Calculated properties

compound	symmetry	system	functional	remark	result
YbB12	Fm-3m	(001) surface, 7.5 Å film	MACE-MPA-0 (machine-learned potential)	-	surface energy σ 3.36 J m⁻²
LiCdTi2Al2Ga2	Fmm2	-	GGA-PBEsol	-	V/N 15.7 A^3/atom
Ti2MnO4	I41/amd	neutral vacancy on the manganese sublattice, 28-atom host supercell, chemical potentials taken from the elemental phases	AM05	doubtful: it includes the strain energy of another functional's geometry	ΔE_f -0.91 eV
SnIr	P-3m1	substitutional molybdenum impurity at the tin site, 1-in-18 replacement	HSE06 hybrid DFT	-	N(E) within ~0.4 eV of E_F 0.328 states/eV per atom
Rh5Mo3	Amm2	substitutional manganese impurity at the molybdenum site (site 3 of 3), 1-in-12 replacement	PET-OMat-S (machine-learned potential)	-	energy of substitution 0.24 eV
In2La5As	I4/mcm	-	GGA-PBEsol	-	N(E) within ~0.4 eV of E_F 0.970 states/eV per atom
Fe4Mn3	I4mm	-	r2SCAN meta-GGA	doubtful	N(E) within ~0.2 eV of E_F 0.902 states/eV per atom; spin polarization near the Fermi level -16.07 %; largest on-site spin moment 2.845 Bohr magnetons
Sn4NiCo (11-20) surface	R-3m	8.7 Å thick film	DFT-LDA	-	workfunction 4.76 eV
In4Pd2YLa (010) surface	Amm2	11.4 Å thick film	GGA-PBEsol	doubtful	N(E) within ~0.2 eV of E_F 0.562 states/eV per atom
Ag2GeTe3	Imm2	(100) surface, 8.9 Å film	r2SCAN meta-GGA	-	conduction band minimum below the vacuum level 4.50 eV
SnCu2Sc2 (110) surface	Cmmm	11.9 Å thick film	HSE06 hybrid DFT	-	workfunction 3.32 eV
V12MoWMn2	I4/mmm	-	PET-OMat-S (machine-learned potential)	-	formation enthalpy -0.09 eV atom⁻¹
CsCl-type RhIn	Pm-3m	Cd substituting for In, 1 in 16	GGA-PBEsol	-	energy of substitution 0.19 eV
Zn4NbTi	F-43m	neutral titanium antisite on the zinc site, 24-atom host supercell, chemical potentials taken from the elemental phases	GAM	doubtful: it includes the strain energy of another functional's geometry	ΔE_f 0.77 eV
tetragonal YC2	I4/mmm	substitutional nitrogen impurity at the carbon site, 1-in-16 replacement	SCAN+rVV10	-	N(E) within ~0.4 eV of E_F 0.242 states/eV per atom
Mn3NbHf2	P4/mmm	-	revTPSS	-	calculated bandgap 0.00 eV
Ga7As6Sb	Cm	neutral antimony antisite on the arsenic site (site 5 of 6), 42 atoms/cell	r2SCAN meta-GGA	-	average nearest-neighbor outward relaxation at the defect site 0.130 Å; max. displacement of host atoms 0.131 Å
Ac2S2Te (11-20) surface	P-3m1	9.7 Å thick film	r2SCAN+D4	-	surface energy σ 0.77 J m⁻²
Al3Cu2Sr	Cmcm	neutral interstitial copper, 24 atoms/cell	r2SCAN meta-GGA	-	max. displacement of host atoms 0.491 Å
Au4BaAs2	C2/m	-	r2SCAN+D3(BJ)-ATM+SOC	-	N(E) within ~0.2 eV of E_F 0.243 states/eV per atom
InFe2Nb (110) surface	Fm-3m	8.6 Å thick film	DFT-LDA	-	net magnetization 0.47 μ_B/atom
Hf2Fe2Zn	P4/mbm	Cu substituting for Fe, 1 in 12	GGA-PBEsol	doubtful	total magnetization of the cell 1.106 Bohr magnetons
C14 Laves phase Cd2Ca (10-10) surface	-	15.4 Å thick film	DFT-LDA	-	N(E) within ~0.2 eV of E_F 0.564 states/eV per atom
PtRhSr2N	P4/mmm	substitutional arsenic impurity at the nitrogen site, 1-in-6 replacement	HISS	-	N(E) within ~0.4 eV of E_F 0.206 states/eV per atom